First-principles data

1. Ni9Al2Si (nickel aluminum silicide) in P4/mmm, #123, under an applied pressure of 1.5 GPa: DFT (PBEsol) mean density of states in a window of roughly ±0.4 eV centred on E_F 0.968 states/eV per atom
2. NdRh6Ge4 (neodymium rhodium germanide) in P-6m2, #187, under an applied pressure of 16 GPa: BLYP mean density of states in a window of roughly ±0.4 eV centred on E_F 0.384 states/eV per atom
3. intermetallic TiRu4Al3 in Fmmm, #69: DFT (PBEsol) (remark: doubtful: it relaxed to a cell whose proportions differ from the given one's by over 8%) mean density of states in a window of roughly ±0.4 eV centred on E_F 0.682 states/eV per atom
4. Mo4Cr3WMn4Si4 in P-43m, #215: AM05 mean density of states in a window of roughly ±0.4 eV centred on E_F 0.938 states/eV per atom
5. ZnHg3P8 (zinc mercury phosphide) in C2/m, #12, (100) in-plane biaxial strain of +0.75%: r2SCAN+D3(BJ) (remark: doubtful: a label or description may not fit the structure that was computed) mean density of states in a window of roughly ±0.4 eV centred on E_F 0.161 states/eV per atom, ΔE vs. the undeformed cell 0.567 meV per atom, average in-plane normal stress (+ tensile, − compressive) 0.645 GPa
6. intermetallic ScTiHf2Pd12 in I4/mmm, #139, uniaxial strain ε = -1% along [100]: DFT (PBEsol) mean density of states in a window of roughly ±0.4 eV centred on E_F 0.181 states/eV per atom, ΔE vs. the undeformed cell 1.268 meV per atom, σ_uniaxial (tensile > 0) -2.749 GPa
7. VFe5S8 in Pm, -2.4% biaxial strain in the (001) plane: OFR2 mean density of states in a window of roughly ±0.4 eV centred on E_F 0.700 states/eV per atom
8. TaMo3Se8 (tantalum molybdenum selenide) in P-6m2, #187, (0001) in-plane biaxial strain of +1.6%: DFT-LDA mean density of states in a window of roughly ±0.4 eV centred on E_F 0.199 states/eV per atom
9. TaMoRu2Ni2Si6 in Cm, #8, uniaxial strain ε = +3% along [001]: DFT (PBEsol) mean density of states in a window of roughly ±0.4 eV centred on E_F 0.397 states/eV per atom, ΔE vs. the undeformed cell 3.527 meV per atom, σ_uniaxial (tensile > 0) 2.775 GPa
10. C2H4Sb4 in P21/c, +2% biaxial strain in the (010) plane: HSE06+D3(BJ) mean density of states in a window of roughly ±0.4 eV centred on E_F 0.119 states/eV per atom
11. Hf3Zr2VN6 in P3m1, +1% biaxial strain in the (0001) plane: HISS mean density of states in a window of roughly ±0.4 eV centred on E_F 0.254 states/eV per atom, ΔE vs. the undeformed cell 4.682 meV per atom, average in-plane normal stress (+ tensile, − compressive) 6.252 GPa
12. Hf4CN2 in P-1: HISS mean density of states in a window of roughly ±0.4 eV centred on E_F 0.223 states/eV per atom
13. Pt2Re2Se5Te3 in P3m1: rev-vdW-DF2 mean density of states in a window of roughly ±0.4 eV centred on E_F 0.662 states/eV per atom, DOS spin polarization near E_F 3.71 %
14. intermetallic NbW2Al in P4/mmm, #123, P4/mmm-ordered, unlike-pair fraction 67%: HSE12s mean density of states in a window of roughly ±0.4 eV centred on E_F 0.552 states/eV per atom
15. Sr2LaFe3O9 in P-3m1, +1% biaxial strain in the (0001) plane, other dimensions held: DFT (r2SCAN) mean density of states in a window of roughly ±0.4 eV centred on E_F 0.210 states/eV per atom, DOS spin polarization near E_F -3.46 %, largest on-site spin moment 3.561 μB, ΔE vs. the undeformed cell 2.317 meV per atom, average in-plane normal stress (+ tensile, − compressive) 3.658 GPa; vs measured: unstrained Sr2LaFe3O9 (phase not stated): ordered moment = 2.8 μB (for Fe, Fe5+ site, charge-ordered state, approximate, neutron diffraction)
16. intermetallic Mg3HfTi2Ag6 in Cmmm, #65, uniaxial strain ε = +1% along [100]: MS-PBEl mean density of states in a window of roughly ±0.4 eV centred on E_F 0.586 states/eV per atom, DOS spin polarization near E_F 15.78 %, largest on-site spin moment 0.968 μB
17. Nb5Ir7 in Pmm2, at 12 GPa: DFT-LDA (remark: doubtful: the average over energy may be far from the value at the Fermi level itself, and can even change the other way) mean density of states in a window of roughly ±0.4 eV centred on E_F 0.792 states/eV per atom
18. nickel diselenide in Pbca, #61: DFT (r2SCAN) mean density of states in a window of roughly ±0.4 eV centred on E_F 0.647 states/eV per atom
19. intermetallic USn3 in P4/mmm, #123: hybrid DFT (HSE06) mean density of states in a window of roughly ±0.4 eV centred on E_F 0.443 states/eV per atom, largest on-site spin moment 2.638 μB
20. Nb2SeS in Pmm2, #25, Pmm2-ordered, unlike-pair fraction 25%: DFT (PBEsol) mean density of states in a window of roughly ±0.4 eV centred on E_F 0.646 states/eV per atom
21. TaNb2MoC4 (tantalum niobium molybdenum carbide) in P-1, #2, C2/m-type ordering: DFT-LDA mean density of states in a window of roughly ±0.4 eV centred on E_F 0.375 states/eV per atom
22. intermetallic Nb2Co3Zn2 in R-3m, #166, spin-paired calculation: hybrid DFT (HSE06) mean density of states in a window of roughly ±0.4 eV centred on E_F 0.317 states/eV per atom
23. Ag2Sn2SiGeSe8 in C2: DFT (r2SCAN) mean density of states in a window of roughly ±0.4 eV centred on E_F 0.362 states/eV per atom
24. chromium titanium aluminum carbide in P63/mmc, #194, uniaxial strain ε = +1% along [0001]: DFT (r2SCAN) mean density of states in a window of roughly ±0.4 eV centred on E_F 0.510 states/eV per atom, DOS spin polarization near E_F 30.15 %, largest on-site spin moment 1.552 μB